Simulation summary

formula; space group; case; functional; remark; surface energy [J/m2]
ordered Au2Se0.0625S0.9375; P-43m; (110) surface plane; DFT-r2SCAN; perhaps lowered by a distortion; 0.52
Zn8PbGe3Si4P16; I-4; (100) surface; DFT-r2SCAN; -; 0.85
B1 Hg2 Rh2; Cmcm; (010) surface plane; DFT-r2SCAN; -; 0.50
CsDyCdTe3; Cmcm; (010) surface; r2SCAN+rVV10; may be polar; 0.63
In2 Lu2 Ni1 Sn4; Cmmm; (041) surface plane, without spin polarization; DFT-PBEsol; -; 1.02
Ba1 P2 Sn2; P4_2mc; (101) surface plane; r2SCAN+rVV10; -; 0.67
MnGa2F6; C2/c; (30-1) surface; DFT-r2SCAN; -; 0.52
F6 O2 P1 Sb1; P-1; (10-1) surface plane; r2SCAN+rVV10; -; 0.15
Pd2 Sb1 Sn1; P-6m2; (20-21) surface plane; DFT-r2SCAN; -; 0.93
N1 Si3 Ta5; P6_3/mcm; (0001) surface plane; DFT-PBEsol; -; 2.57
Ag7 Ba8 F8 Te8 Tl1; I-4m2; (101) surface plane; r2SCAN+rVV10; -; 0.51
Ge1 Hg2 P4 Si1; I-4; (121) surface plane; DFT-r2SCAN; -; 0.71
LiHgAsO4; Cmcm; (100) surface; DFT-r2SCAN; -; 0.30
double perovskite Sr2MgUO6; -; (10-2) surface plane; DFT-r2SCAN; perhaps lowered by a distortion; 1.15
ZrMoP; P-62m; (10-10) surface; DFT-r2SCAN; -; 2.33
RuIr3; I4/mmm; (213) surface; DFT-r2SCAN; -; 3.02
As4 Be1 Cd1 Sn2; I-4; (101) surface plane; r2SCAN+rVV10; may be polar; 0.91
Cd1 Ge2 Mg1 P4; I-4; (116) surface plane; DFT-r2SCAN; -; 0.84
Li3W2N5; I41; (211) surface; DFT-r2SCAN; perhaps lowered by a distortion; 1.14
La1 Mn2 N1 P1; Cmcm; (112) surface plane; DFT-r2SCAN; -; 1.13
orthorhombic lithium gallium selenide; -; (110) surface plane; DFT-r2SCAN; -; 0.46
Ge1 Si2 V5; I4/mcm; (102) surface plane; DFT-r2SCAN; -; 2.48
Bi4 Mg3 Sb2; P-1; (001) surface plane; r2SCAN+rVV10; -; 0.56
As8 B16 P7 Sb1; I-4; (001) surface plane; DFT-r2SCAN; may be polar; 1.69